DFT results

crystal; method; remark; result; experiment
Ag(111) contact on Rb2PtCl6(111), lattice match 3; r2SCAN+rVV10 with HSE06 band edges; this method failed a lab check: a barrier's change between two metals on one substrate; "n-SBH 0.713 eV; p-SBH 2.30 eV"; -
FeCo(110) contact on AuBr(001); r2SCAN+rVV10 with HSE06 band edges; this method failed a lab check: a barrier's change between two metals on one substrate; "n-SBH 2.18 eV; p-SBH 0.323 eV"; -
TiSi2(010) (Cmcm) contact on GaAs(100); r2SCAN+rVV10 with HSE06 band edges; this method failed a lab check: a barrier's change between two metals on one substrate; "n-SBH 0.982 eV; p-SBH 0.324 eV"; TiSi2 on GaAs: Schottky barrier for electrons = 0.76 eV (after RTA, ideality factor 1.09)
MnAs(10-10) contact on GaAs(100); r2SCAN+rVV10 with HSE06 band edges; this method failed a lab check: a barrier's change between two metals on one substrate; "n-SBH 0.990 eV; p-SBH 0.316 eV"; -
YPt3(100) contact on Sr3Sn2O7(100); r2SCAN+rVV10 with HSE06 band edges; this method failed a lab check: a barrier's change between two metals on one substrate; "n-SBH 0.150 eV; p-SBH 3.98 eV"; -
Ag(111) coating on X2 oxyorthosilicate-structured Y2SiO5(−111); r2SCAN+rVV10 with HSE06 band edges; -; n-SBH 3.26 eV; -
Ta5Si3(101) contact on trigonal SiO2(10-10); r2SCAN+rVV10 with HSE06 band edges; this method failed a lab check: a barrier's change between two metals on one substrate; "n-SBH 3.43 eV; p-SBH 4.44 eV"; -
Ag(110) contact on Ag2BaSnSe4(001), lattice match 2; r2SCAN+rVV10 with HSE06 band edges; this method failed a lab check: a barrier's change between two metals on one substrate; "n-SBH 0.660 eV; p-SBH 0.213 eV"; -
Al(100) contact on Ge(100); r2SCAN+rVV10 with HSE06 band edges; this method failed a lab check: a barrier's change between two metals on one substrate; "n-SBH 0.560 eV; p-SBH 0.111 eV"; Al on Ge: Schottky barrier for electrons = 0.48 eV (300 K, vacuum cleaved, C-V), Schottky barrier for holes = 0.18 eV
GaN/Al0.8Be0.2O1.4 interface; r2SCAN with hybrid band edges; "a learned potential made the glass; this method failed a lab check: barrier for electrons"; conduction band offset (insulator relative to the semiconductor) 2.81 eV; -
Nb2AlC(0001) contact on MnTe(0001); r2SCAN+rVV10 with HSE06 band edges; this method failed a lab check: a barrier's change between two metals on one substrate; "n-SBH 1.09 eV; p-SBH -0.0233 eV"; -
Ru(0001) coating on orthorhombic perovskite-structured CaSnO3(001); r2SCAN+rVV10 with HSE06 band edges; -; n-SBH 0.675 eV; -
VTe2/MoSSe monolayer (Se side down) junction; r2SCAN+rVV10 with HSE06 band edges; this method failed a lab check: a barrier's change between two contacts, against spectra; "n-SBH 1.20 eV; p-SBH 0.751 eV"; -
P63/mmc C(0001) on R-3m CaUO4(01-12); r2SCAN+rVV10 with HSE06 band edges; this method failed a lab check: a barrier's change between two metals on one substrate; "n-SBH 0.725 eV; p-SBH 2.86 eV"; -
TbHg(111) contact on OsAs2(010); r2SCAN+rVV10 with HSE06 band edges; "this method failed a lab check: a barrier's change between two metals on one substrate; 4f levels left out"; "n-SBH 0.317 eV; p-SBH 0.937 eV"; -
Pt2Si3(0001) contact on CaCd2P2(0001); r2SCAN+rVV10 with HSE06 band edges; this method failed a lab check: a barrier's change between two metals on one substrate; "n-SBH 0.690 eV; p-SBH 0.928 eV"; -